corundum-type Ti2O3 (R-3c), (0001) surface, 4.6 Å film
functional: GGA-PBEsol
mean distance to the nearest neighbour: 1.865 Å
distance between the film's outermost nuclei: 2.734 Å
shortest distance between two atoms: 1.829 Å

B2 NiMn (Pm-3m), (110) surface, 10.1 Å film
functional: revPBE
work function: 4.29 eV

HgZnSeTe (P3m1)
functional: PET-OMAD-S (machine-learned potential)
bulk modulus: 47 GPa

SSeSi (Ima2, #46)
functional: PBE+D3(BJ)
density: 3.034 g/cm³
mean distance to the nearest neighbour: 2.198 Å
lattice constant a: 5.672 Å
lattice constant b: 5.574 Å
lattice constant c: 9.632 Å
mean distance from Se to its 2 nearest neighbours: 2.289 Å
experiment: SSeSi (phase not stated): density 2.63 g/cm³ (orthorhombic, shock-synthesised)

S₄Se₂W₃ (Cm, #8), atomically thin sheet, 4-layer slab
functional: HSE06+D3(BJ)
remark: doubtful
electron affinity: 3.21 eV

LaNi2Ge2 (I4/mmm), (100) surface, 4.2 Å film
functional: r2SCAN meta-GGA
remark: doubtful
density of states within about 0.2 eV of the Fermi level: 0.803 states/eV per atom

AgCoGaO3 (Pmn21)
functional: r2SCAN meta-GGA
density of states within about 0.4 eV of the Fermi level: 0.167 states/eV per atom
spin polarisation near the Fermi level: -83.56 %
largest spin moment on one atom: 2.475 μB

ZrTiO4 (I-4m2)
functional: GGA-PBE
volume: 13.1 Å³ per atom